Simulation summary

| Compound | Symmetry | System | Theory | Remark | Result |
|---|---|---|---|---|---|
| Ba2Au12Ge7 | P-3 | (3-2-11) surface | r2SCAN | - | E_vac − E_F 4.17 eV |
| trigonal Hf4N | P-3m1 | - | r2SCAN | - | formation enthalpy -0.78 eV atom⁻¹ |
| trigonal FePd2 | P-3m1 | - | r2SCAN | - | maximum atomic magnetic moment μ_max 3.31 μB; magnetisation μ_0M 1.04 T; magnitude of the spin polarisation of the Fermi-level density of states 62 %; energy of the lowest non-ferromagnetic order relative to the ferromagnetic state 6 meV per magnetic atom |
| monoclinic Cd2Zn2PSe2I | Pc | - | HSE06 | - | calculated E_gap 2.14 eV |
| triclinic KSn30TcSe32 | P1 | - | r2SCAN+rVV10 | - | calculated density 5.95 g/cm3; cohesive energy E_c 3.57 eV atom⁻¹ |
| orthorhombic Nb2Fe2CoSi | Cmcm | - | r2SCAN | - | magnetic moment per atom 0.00 μB per atom |
| tetragonal RbNaBa5Sc4Sn4 | I4mm | - | r2SCAN+rVV10 | - | calculated density 3.97 g/cm3; formation energy with respect to competing phases 67 meV atom⁻¹; cohesive energy E_c 3.46 eV atom⁻¹; total density of states (TDOS) at E_F 0.59 per eV per atom |
| tetragonal MgHfN2 | I41/amd | interstitial H atom (H_i) | r2SCAN | in a cell of 24 atoms, may include the filling of a band | binding energy E_b of one inserted H atom -1.71 eV |
| trigonal Ra5Hf12N18 | P-31m | - | r2SCAN | - | B_0 156 GPa |
| tetragonal ordered Mg0.5Hg0.25Zn0.25Se | I-42m | - | r2SCAN+rVV10 | - | cell volume per atom 25.7 A^3/atom |
| monoclinic KBeAlTe3 | C2/c | (001) surface plane | r2SCAN+rVV10 | - | surface energy per unit area 0.27 J/m² |
| trigonal BaMgO2 | P3121 | - | G0W0@r2SCAN | - | calculated G₀W₀ gap 5.50 eV |
| monoclinic Sr10As2Se7 | P21/c | - | r2SCAN | - | calculated density 4.32 g/cm3; formation energy with respect to competing phases 22 meV atom⁻¹; cohesive energy E_c 4.27 eV atom⁻¹ |
| CaBiO2Cl | P21/m | (10-1) surface | r2SCAN+rVV10 | - | surface energy per unit area 0.53 J/m² |
| hexagonal MgZrAs2 | P63mc | (20-21) surface plane | r2SCAN | - | surface energy per unit area 0.92 J/m² |
| orthorhombic ScMgGe2 | Cmcm | - | r2SCAN | - | formation enthalpy -0.39 eV atom⁻¹ |
| trigonal Ni2Ga2Ge | P-3m1 | (11-20) surface plane | RPBE | - | ΔE_C (RPBE) 3.76 eV; ΔE_CH3* (RPBE) 1.03 eV; E_ads(C) − E_ads(CH3) (RPBE) 2.73 eV |
| Ti3CuAu2 | Pmma | (001) surface | r2SCAN | - | E_vac − E_F 4.43 eV |
| orthorhombic ordered Cd0.5Zn0.5S | Pmn21 | - | HSE06 | - | calculated E_gap 2.62 eV |
| hexagonal Er3Ni13B2 | P6/mmm | (0001) surface plane | RPBE | - | ΔE_C (RPBE) 2.03 eV |
| monoclinic ordered In0.5GaAl0.5O3 | P21/m | - | r2SCAN | - | formation enthalpy -2.30 eV atom⁻¹ |
| tetragonal Os2Al2Si | I4mm | interstitial H atom (H_i) | r2SCAN | may include the filling of a band | binding energy E_b of one inserted H atom -1.46 eV |
| orthorhombic SrAl2C2 | Fddd | - | r2SCAN | - | magnetic moment per atom 0.00 μB per atom |
| monoclinic MnN (manganese mononitride) | C2 | - | r2SCAN | - | shear modulus G 122 GPa; Young's modulus (Y) 299 GPa |